Within PBE0-D3(BJ) on r2SCAN+rVV10 geometries, one Ar atom in amorphous La2Si2O7 (at one cell's bottleneck, in a ring of 2 La, 4 Si and 6 O atoms, centred 1.58 Å from the nearest atom of the undisturbed glass, closest contact Ar to Si 2.64 Å) (remark: not checked against measurements; a learned potential made the glass; bonds of the glass change; one of the path's saddles is unconfirmed, so the barrier may be too low) is found to have a barrier to permeation (highest point of the easiest path through the glass, relative to the free gas) of 3.02 eV and a barrier to diffusion (highest point of the easiest path through the glass, relative to the lowest site) of 2.83 eV.

One HCl molecule in bond-switching model of amorphous SiO2 at normal density (at one cell's bottleneck, in a ring of 9 Si and 9 O atoms, centred 1.92 Å from the nearest atom of the undisturbed glass, closest contact H to O 2.20 Å) was studied in rev-vdW-DF2 on r2SCAN+rVV10 geometries (remark: not checked against measurements; the glass is a bond-switching model), where its barrier to permeation (highest point of the easiest path through the glass, relative to the free gas) equals 1.37 eV and its barrier to diffusion (highest point of the easiest path through the glass, relative to the lowest site) equals 1.77 eV.

One CO2 molecule in a-As2Se3 (at one cell's bottleneck, centred 1.62 Å from the nearest atom of the undisturbed glass, closest contact O to Se 3.04 Å) was studied in rev-vdW-DF2 on r2SCAN+rVV10 geometries (remark: not checked against measurements; a learned potential made the glass), where its barrier to permeation (highest point of the easiest path through the glass, relative to the free gas) equals 0.30 eV and its barrier to diffusion (highest point of the easiest path through the glass, relative to the lowest site) equals 0.66 eV.

One H2O molecule in amorphous ZrSiO4 was studied in rev-vdW-DF2 on r2SCAN+rVV10 geometries (remark: not checked against measurements; a learned potential made the glass; for the intact gas, which may also react with the glass; in some cells one of the path's saddles is unconfirmed, so the barrier may be too low, or a lower path may be missing), where its barrier to permeation (highest point of the easiest path through the glass, relative to the free gas, median over 5 cells) equals 0.58 eV and its barrier to diffusion (highest point of the easiest path through the glass, relative to the lowest site, median over 5 cells) equals 1.62 eV.

Within rev-vdW-DF2 on r2SCAN+rVV10 geometries, one Kr atom in a-Nb2O5 (at one cell's bottleneck, in a ring of 5 Nb and 5 O atoms, centred 1.97 Å from the nearest atom of the undisturbed glass, closest contact Kr to O 2.53 Å) (remark: not checked against measurements; a learned potential made the glass; bonds of the glass change; one of the path's saddles is unconfirmed, so the barrier may be too low) is found to have a barrier to permeation (highest point of the easiest path through the glass, relative to the free gas) of 3.72 eV and a barrier to diffusion (highest point of the easiest path through the glass, relative to the lowest site) of 3.27 eV.

One Ar atom in a-Na2Si2O5 (at one cell's bottleneck, in a ring of 2 Na, 4 Si and 6 O atoms, centred 2.14 Å from the nearest atom of the undisturbed glass, closest contact Ar to O 2.58 Å) was studied in r2SCAN+rVV10 (remark: not checked against measurements; a learned potential made the glass), where its barrier to permeation (highest point of the easiest path through the glass, relative to the free gas) equals 1.65 eV, its barrier to diffusion (highest point of the easiest path through the glass, relative to the lowest site) equals 1.90 eV and its zero-point correction to the barrier to permeation equals 0.03 eV.

Within r2SCAN on r2SCAN+rVV10 geometries, one N2 molecule in a-Ga2O3 (at one cell's bottleneck, centred 1.81 Å from the nearest atom of the undisturbed glass, closest contact N to O 2.26 Å) (remark: not checked against measurements; a learned potential made the glass; bonds of the glass change; for the intact gas, which may also react with the glass; the barrier is only a lower bound for its path) is found to have a barrier to permeation (highest point of the easiest path through the glass, relative to the free gas) of 3.81 eV and a barrier to diffusion (highest point of the easiest path through the glass, relative to the lowest site) of 2.56 eV.

Within PBE0-D3(BJ) on r2SCAN+rVV10 geometries, one Ne atom in a-GeSe2 (at one cell's bottleneck, in a ring of 10 Ge and 10 Se atoms, centred 2.5 Å from the nearest atom of the undisturbed glass, closest contact Ne to Se 2.78 Å) (remark: not checked against measurements; a learned potential made the glass) is found to have a barrier to permeation (highest point of the easiest path through the glass, relative to the free gas) of 0.27 eV and a barrier to diffusion (highest point of the easiest path through the glass, relative to the lowest site) of 0.34 eV.

One HCl molecule in hydrogenated amorphous SiCN with 21 atomic percent hydrogen (simulated as Si46N32C26H28) (at one cell's bottleneck, in a ring of 10 Si, 6 C and 4 N atoms, centred 1.77 Å from the nearest atom of the undisturbed glass, closest contact H to H 1.42 Å) was studied in r2SCAN on r2SCAN+rVV10 geometries (remark: not checked against measurements; the glass is a bond-switching model; for the intact gas, which may also react with the glass), where its barrier to permeation (highest point of the easiest path through the glass, relative to the free gas) equals 1.13 eV.